Simulation summary

InGaN2 (P3m1), Si substituting for N (site 3 of 6), 1 in 18
functional: GGA-PBEsol
unit cell dimension a: 3.396 Å
c: 16.69 Å
average nearest-neighbor distance at the 4-coordinate dopant site: 2.324 Å
volume change per atom: 4.075 %

Cd3S2Se (C2/m)
functional: LAK
remark: doubtful: it includes the strain energy of another functional's geometry
heat of formation: -0.74 eV/atom

BaSrHfTiO6 (F-43m)
functional: SevenNet-l3i5 (machine-learned potential)
heat of formation: -3.23 eV/atom

Co3Al8(100) surface (C2/m), 8.0 Å thick film
functional: LDA
DOS near EF (about ±0.2 eV): 0.436 states/eV per atom

Zr2Se3S (Cm)
functional: r²SCAN
hole conductivity effective mass (directional harmonic mean): 0.427 m0

VTaO4 (I41md)
functional: GGA-PBEsol
DOS near EF (about ±0.4 eV): 0.357 states/eV per atom
spin polarization P close to the Fermi level: 94.02 %
maximum atom-resolved spin moment: 1.693 μ_B

SnPbSeTe (R3m), tin-site gallium, site fraction 1/7
functional: LDA
calculated electronic gap between occupied and empty levels: 0.000 eV

CdZnCl4 (C2/m)
functional: RPBE+D3
effective mass of electrons: 0.40 m0